Simulation summary

α-gallium(III) nitride, substitutional As on the N site adjacent to substitutional As on the N site, ground-state structure at each charge state q by hybrid DFT (HSE06) (remark: not checked against measurements) -> ε(+1/0) − E_VBM at ΔV/V = -1.5% (hydrostatic) 1.372 eV, ε(+1/0) − E_VBM at ΔV/V = +1.5% (hydrostatic) 1.323 eV, Fermi level above EV at which the stable charge state changes between +1 and 0, with -2% biaxial strain in the (001) plane 1.471 eV, Fermi level above EV at which the stable charge state changes between +1 and 0, with +2% biaxial strain in the (001) plane 1.108 eV, thermodynamic transition level (+1/0) relative to the valence band maximum, uniaxial stress along [100] giving -1% strain, energetically preferred orientation 1.412 eV, thermodynamic transition level (+1/0) relative to the valence band maximum, uniaxial stress along [100] giving +1% strain, energetically preferred orientation 1.332 eV
monoclinic hafnium dioxide in P2_1/c, substitutional Ti on the Hf site, ground-state structure at each charge state q by hybrid DFT (HSE06) (remark: the supercell may bias an open shell's anisotropy; not checked against measurements) -> ε(+1/0) − E_VBM at ΔV/V = -1.5% (hydrostatic) 0.331 eV, ε(+1/0) − E_VBM at ΔV/V = +1.5% (hydrostatic) 0.329 eV, Fermi level above EV at which the stable charge state changes between +1 and 0, with -2% biaxial strain in the (001) plane 0.328 eV, Fermi level above EV at which the stable charge state changes between +1 and 0, with +2% biaxial strain in the (001) plane 0.354 eV, Fermi level above EV at which the stable charge state changes between +1 and 0, at -1% strain under uniaxial stress along [100] 0.335 eV, Fermi level above EV at which the stable charge state changes between +1 and 0, at +1% strain under uniaxial stress along [100] 0.313 eV
zinc blende silicon carbide, substitutional Ru on the Si site, ground-state structure at each charge state q by hybrid DFT (HSE06) (remark: not checked against measurements) -> ε(+1/0) − E_VBM at ΔV/V = -1.5% (hydrostatic) 0.818 eV, ε(+1/0) − E_VBM at ΔV/V = +1.5% (hydrostatic) 0.780 eV, thermodynamic transition level +1/0 above the valence band edge for -2% biaxial strain on (001), in the most stable defect orientation 0.793 eV, thermodynamic transition level +1/0 above the valence band edge for +2% biaxial strain on (001), in the most stable defect orientation 0.641 eV, thermodynamic transition level (+1/0) relative to the valence band maximum, uniaxial stress along [110] giving -1% strain, energetically preferred orientation 0.751 eV, thermodynamic transition level (+1/0) relative to the valence band maximum, uniaxial stress along [110] giving +1% strain, energetically preferred orientation 0.756 eV
diamond cubic Si in Fd-3m, O on Si's site, in its lowest form at each charge by hybrid DFT (HSE06) -> ε(0/-1) − E_VBM at ΔV/V = -1.5% (hydrostatic) 0.943 eV, ε(0/-1) − E_VBM at ΔV/V = +1.5% (hydrostatic) 0.871 eV, thermodynamic transition level 0/-1 above the valence band edge for +2% biaxial strain on (001), in the most stable defect orientation 0.741 eV, thermodynamic transition level (0/-1) relative to the valence band maximum, uniaxial stress along [110] giving -1% strain, energetically preferred orientation 0.844 eV, thermodynamic transition level (0/-1) relative to the valence band maximum, uniaxial stress along [110] giving +1% strain, energetically preferred orientation 0.866 eV
ordered Hf0.5Zr0.5O2 in Pc, substitutional Cr on the Hf site, ordered alloy, ground-state structure in each charge state by hybrid DFT (HSE06) (remark: the supercell may bias an open shell's anisotropy; not checked against measurements) -> ε(0/-1) − E_VBM at ΔV/V = -1.5% (hydrostatic) 1.703 eV, ε(0/-1) − E_VBM at ΔV/V = +1.5% (hydrostatic) 1.633 eV, Fermi level above EV at which the stable charge state changes between 0 and -1, with -2% biaxial strain in the (001) plane 1.685 eV, Fermi level above EV at which the stable charge state changes between 0 and -1, with +2% biaxial strain in the (001) plane 1.685 eV, Fermi level above EV at which the stable charge state changes between 0 and -1, at -1% strain under uniaxial stress along [100] 1.622 eV, Fermi level above EV at which the stable charge state changes between 0 and -1, at +1% strain under uniaxial stress along [100] 1.705 eV
hexagonal lanthanum(III) oxide, interstitial H adjacent to interstitial H, ground-state structure at each charge state q by hybrid DFT (HSE06) (remark: the pair may not be bound; not checked against measurements) -> ε(0/-2) − E_VBM at ΔV/V = -1.5% (hydrostatic) 3.678 eV, ε(0/-2) − E_VBM at ΔV/V = +1.5% (hydrostatic) 3.622 eV, Fermi level above EV at which the stable charge state changes between 0 and -2, with -2% biaxial strain in the (001) plane 3.746 eV, Fermi level above EV at which the stable charge state changes between 0 and -2, with +2% biaxial strain in the (001) plane 3.464 eV, thermodynamic transition level (0/-2) relative to the valence band maximum, uniaxial stress along [100] giving -1% strain, energetically preferred orientation 3.628 eV, thermodynamic transition level (0/-2) relative to the valence band maximum, uniaxial stress along [100] giving +1% strain, energetically preferred orientation 3.628 eV
β-gallia, substitutional Pb on the Ga site, ground-state structure at each charge state q by hybrid DFT (HSE06) (remark: not checked against measurements) -> ε(+1/-1) − E_VBM at ΔV/V = -1.5% (hydrostatic) 3.445 eV, ε(+1/-1) − E_VBM at ΔV/V = +1.5% (hydrostatic) 3.288 eV, Fermi level above EV at which the stable charge state changes between +1 and -1, with -2% biaxial strain in the (001) plane 3.536 eV, Fermi level above EV at which the stable charge state changes between +1 and -1, with +2% biaxial strain in the (001) plane 3.083 eV, Fermi level above EV at which the stable charge state changes between +1 and -1, at -1% strain under uniaxial stress along [100] 3.388 eV, Fermi level above EV at which the stable charge state changes between +1 and -1, at +1% strain under uniaxial stress along [100] 3.343 eV
wurtzite aluminum nitride, interstitial H adjacent to substitutional Li on the Al site, ground-state structure at each charge state q by hybrid DFT (HSE06) (remark: not checked against measurements) -> ε(0/-1) − E_VBM at ΔV/V = -1.5% (hydrostatic) 1.058 eV, ε(0/-1) − E_VBM at ΔV/V = +1.5% (hydrostatic) 1.082 eV, Fermi level above EV at which the stable charge state changes between 0 and -1, with -2% biaxial strain in the (001) plane 1.253 eV, Fermi level above EV at which the stable charge state changes between 0 and -1, with +2% biaxial strain in the (001) plane 0.893 eV, thermodynamic transition level (0/-1) relative to the valence band maximum, uniaxial stress along [100] giving -1% strain, energetically preferred orientation 1.120 eV, thermodynamic transition level (0/-1) relative to the valence band maximum, uniaxial stress along [100] giving +1% strain, energetically preferred orientation 1.056 eV
theta-Al2O3 in C2/m, vacancy of Al next to interstitial H, in its lowest form at each charge by hybrid DFT (HSE06) (remark: the supercell may bias an open shell's anisotropy; not checked against measurements) -> ε(-1/-2) − E_VBM at ΔV/V = -1.5% (hydrostatic) 1.891 eV, ε(-1/-2) − E_VBM at ΔV/V = +1.5% (hydrostatic) 1.854 eV, Fermi level above EV at which the stable charge state changes between -1 and -2, with -2% biaxial strain in the (001) plane 1.757 eV, Fermi level above EV at which the stable charge state changes between -1 and -2, with +2% biaxial strain in the (001) plane 1.902 eV, Fermi level above EV at which the stable charge state changes between -1 and -2, at -1% strain under uniaxial stress along [100] 1.923 eV, Fermi level above EV at which the stable charge state changes between -1 and -2, at +1% strain under uniaxial stress along [100] 1.818 eV
bixbyite In2O3 in Ia-3, interstitial H next to interstitial O, in its lowest form at each charge by hybrid DFT (HSE06) (remark: not checked against measurements) -> ε(+1/-1) − E_VBM at ΔV/V = -1.5% (hydrostatic) 1.903 eV, ε(+1/-1) − E_VBM at ΔV/V = +1.5% (hydrostatic) 1.895 eV, thermodynamic transition level +1/-1 above the valence band edge for -2% biaxial strain on (001), in the most stable defect orientation 1.929 eV, thermodynamic transition level +1/-1 above the valence band edge for +2% biaxial strain on (001), in the most stable defect orientation 1.916 eV, thermodynamic transition level (+1/-1) relative to the valence band maximum, uniaxial stress along [110] giving -1% strain, energetically preferred orientation 1.889 eV, thermodynamic transition level (+1/-1) relative to the valence band maximum, uniaxial stress along [110] giving +1% strain, energetically preferred orientation 1.891 eV
m-zirconium oxide, substitutional Tc on the Zr site, ground-state structure at each charge state q by hybrid DFT (HSE06) (remark: the supercell may bias an open shell's anisotropy; not checked against measurements) -> ε(+1/0) − E_VBM at ΔV/V = -1.5% (hydrostatic) 2.063 eV, ε(+1/0) − E_VBM at ΔV/V = +1.5% (hydrostatic) 1.899 eV, Fermi level above EV at which the stable charge state changes between +1 and 0, with -2% biaxial strain in the (001) plane 2.114 eV, Fermi level above EV at which the stable charge state changes between +1 and 0, with +2% biaxial strain in the (001) plane 1.936 eV, Fermi level above EV at which the stable charge state changes between +1 and 0, at -1% strain under uniaxial stress along [100] 2.026 eV, Fermi level above EV at which the stable charge state changes between +1 and 0, at +1% strain under uniaxial stress along [100] 1.922 eV
quartz (silicon dioxide) in P3_221, substitutional Al on the Si site, ground-state structure at each charge state q by hybrid DFT (HSE06) (remark: the supercell may bias an open shell's anisotropy; not checked against measurements) -> ε(+1/0) − E_VBM at ΔV/V = -1.5% (hydrostatic) 0.193 eV, ε(+1/0) − E_VBM at ΔV/V = +1.5% (hydrostatic) 0.192 eV, Fermi level above EV at which the stable charge state changes between +1 and 0, with -2% biaxial strain in the (001) plane 0.241 eV, Fermi level above EV at which the stable charge state changes between +1 and 0, with +2% biaxial strain in the (001) plane 0.217 eV, thermodynamic transition level (+1/0) relative to the valence band maximum, uniaxial stress along [100] giving -1% strain, energetically preferred orientation 0.210 eV, thermodynamic transition level (+1/0) relative to the valence band maximum, uniaxial stress along [100] giving +1% strain, energetically preferred orientation 0.193 eV
zinc blende Si0.5Ge0.5, silicon–germanium divacancy, ordered alloy, ground-state structure in each charge state by hybrid DFT (HSE06) (remark: the spin is unsure; not checked against measurements) -> ε(-2/-3) − E_VBM at ΔV/V = -1.5% (hydrostatic) 0.995 eV
wurtzite beryllia, interstitial H adjacent to a missing Be atom, ground-state structure at each charge state q by hybrid DFT (HSE06) (remark: not checked against measurements) -> ε(0/-1) − E_VBM at ΔV/V = -1.5% (hydrostatic) 1.576 eV, ε(0/-1) − E_VBM at ΔV/V = +1.5% (hydrostatic) 1.562 eV, Fermi level above EV at which the stable charge state changes between 0 and -1, with -2% biaxial strain in the (001) plane 1.512 eV, Fermi level above EV at which the stable charge state changes between 0 and -1, with +2% biaxial strain in the (001) plane 1.504 eV, thermodynamic transition level (0/-1) relative to the valence band maximum, uniaxial stress along [100] giving -1% strain, energetically preferred orientation 1.565 eV, thermodynamic transition level (0/-1) relative to the valence band maximum, uniaxial stress along [100] giving +1% strain, energetically preferred orientation 1.555 eV
beta-silicon nitride in P6_3/m, interstitial O, ground-state structure at each charge state q by hybrid DFT (HSE06) (remark: the supercell may bias an open shell's anisotropy; a charge isn't stable at this strain; not checked against measurements) -> ε(+1/0) − E_VBM at ΔV/V = -1.5% (hydrostatic) -0.143 eV, Fermi level above EV at which the stable charge state changes between +1 and 0, with -2% biaxial strain in the (001) plane -0.601 eV, thermodynamic transition level (+1/0) relative to the valence band maximum, uniaxial stress along [100] giving -1% strain, energetically preferred orientation -0.033 eV